Within TASK, oxygen interstitial near the heterointerface of an amorphous HfO₂ film on amorphous SiO₂ (2.2 Å into the amorphous SiO2 from interface 2, bonded to 1 O + 1 Si at charge 0, bonded to 1 Hf + 1 Si at charge -2) (remark: one site in one model; shallow levels aren't counted; includes a wider rearrangement of the stack; the defect moves or rebonds away from this site) is found to have an energetically favored charge state with the Fermi level at the top of the valence band of amorphous HfO₂ of 0.00 e and a q(E_F = E_CBM), a-HfO₂ of -2 e.
Ca-Ti co-doped wurtzite GaN with 12.5% Ca and 12.5% Ti on the cation sites (stress-free, Ga₃₆Ca₆Ti₆N₄₈ SQS supercell, one configuration) was studied in DFT-LDA (remark: not checked against measurements), where its stiffened longitudinal acoustic velocity along c equals 7.26 km/s.
Within r2SCAN meta-GGA, an O vacancy in a stack of orthorhombic Hf0.5Zr0.5O2 between TiN(111) electrodes (distance to the outermost electrode plane 1.1 Å, interface 1, neighbours: 3 Ti, 1 Zr, sheet density 6.3×10¹³ cm⁻²) (remark: one site in one model; the oxide holds a little charge at the Fermi level; only its sign was checked against measurements) is found to have a change in electron barrier height, ΔΦ_B,n (positive = higher EWF) of -0.02 eV.
Diffusion of interstitial H in CaF₂ (Fm-3m, cubic) (path: the lowest for long-range travel, charge -1) was studied in HSE06 hybrid DFT (remark: a rival form or path lies close; not checked against measurements), where its minimum eigenvalue of ΔP_ij = P_ij(saddle) − ⟨P_ij(ground state)⟩, averaged over orientations, P being the elastic dipole tensor (positive for expansion) equals 0.8 eV, its second-largest eigenvalue of the migration dipole tensor P_sad − ⟨P_gs⟩, ground state averaged over its orientations, positive sign for dilation equals 3.3 eV and its largest eigenvalue of ΔP_ij = P_ij(saddle) − ⟨P_ij(ground state)⟩ averaged over orientations (positive for lattice expansion) equals 3.8 eV.
Within HSE06 on r2SCAN geometries, an In atom (bonded to 6 O at 2.13 to 2.24 Å) in amorphous In-Zn-O with In:Zn = 5:1 (quenched sample no. 1, free of defects) (remark: such values missed their lab check, which had only other elements; a learned potential made the glass) is found to have a ¹¹⁵In C_Q of -172 MHz.
An O atom (neighbours In at 2.17 Å (which has 6 O), In at 2.18 Å (6 O), In at 2.20 Å (5 O), In at 2.24 Å (4 O); 3.14 Å from the defect) at an O vacancy holding one H (charge -1; as H on metal; the missing O was bonded to 4 In; nearest metals In at 2.1 Å, In at 2.3 Å, In at 2.3 Å, In at 2.6 Å and Ga at 3.1 Å) in amorphous In-Ga-O with In:Ga = 1:1 was studied in HSE06 on r2SCAN geometries (remark: such values missed their lab check; a learned potential made the glass; it may ionize in a larger cell; metals trap two of the electrons, and in HSE06 such forms are almost never as stable as charge +1), where its ¹⁷O quadrupole coupling C_Q (eQV_zz/h) equals -1.66 MHz and its quadrupolar asymmetry equals 0.58.
Within scalar-relativistic r2SCAN, an isolated pair of neutral Cr and La atoms (lowest electronic state found, relative to the separate atoms) (remark: not checked against measurements) is found to have an E_int at R = 0.3 Å of 8384.0 eV, an E_int at R = 0.35 Å of 5659.9 eV, an E_int at R = 0.4 Å of 3975.5 eV, an E_int at R = 0.45 Å of 2842.1 eV, an E_int at R = 0.5 Å of 2031.9 eV and an E_int at R = 0.6 Å of 1089.8 eV.
Cl₂-adsorbed hydroxylated m-HfO₂ (-111) surface, 2.3 bridging and 2.3 terminal OH groups/nm² (0.76 intact molecules per nm²) was studied in r2SCAN+rVV10, where its shortest Cl(adsorbate)-Hf(surface) bond length equals 3.08 angstrom, its smallest H-acceptor separation among surface-donated O-H···Cl hydrogen bonds equals 2.43 angstrom and its largest Cl-Cl bond length change upon adsorption equals 0.099 angstrom.